Task: estimate the r2SCAN+rVV10 result for W(110) under 1.5% of biaxial compression.
Answer: vacuum work function 5.06 eV

Task: estimate the HSE06-D3(BJ)//r2SCAN+rVV10 result for the etch step (*O)3Si(OH) + HF(g) → (*O)3SiF + H2O(g) (HF replacing OH) on amorphous SiO2 surface with an OH density of 4.1 nm⁻² (at a site where one Si atom starts bonded to O at 1.59, O at 1.61, O at 1.64, O at 1.65 Å, 1.45 nm² cell) (remark: not checked against measurements; one patch of a glass that a learned potential made; one site of one small amorphous model; the surface is metastable, as it has a lower form).
Answer: adsorption energy of the unreacted molecule (negative = exothermic) -0.69 eV, energy of the separated products relative to the separated reactants -0.07 eV, energy of the separated products relative to the separated reactants, at the most favourable site found -0.24 eV, reaction energy before product desorption, relative to the separated reactants -0.72 eV and desorption energy of the volatile product 0.65 eV

Task: estimate the r2SCAN on r2SCAN+rVV10 geometries result for a Mg atom (bonded to 2 C, and to 4 Ru of the surface) of intact adsorbed MgCp2 on pristine Ru(0001) (coverage 0.99 per nm²) (remark: partly dissociated, with a bond stretched by over 18%).
Answer: ground-state q_Bader(Mg) 1.53 e, Mg Bader charge (core-hole state, incl. hole charge) 1.42 e and adsorbate Bader electron gain in the core-hole state (overstates charge transfer) 1.11

Q: What does r²SCAN give for the polar Pca2₁ phase of ZrO2 with 6.25 cat.% Al and compensating vacancies on 1.56% of O sites ((111) film at -1% biaxial strain, one quasi-random Zr30Al2O63 cell, uniform polarization reversal with oxygen crossing the cation planes, through Pbcm) (remark: the same calculation in r2SCAN+rVV10 missed its lab check; the polar phase is strongly distorted; real films switch at far lower fields)?
A: The intrinsic coercive field from max. dE/dP along the path, forward switching is 16.8 MV/cm and the homogeneous-switching coercive field from the path's steepest slope, backward is 13.2 MV/cm.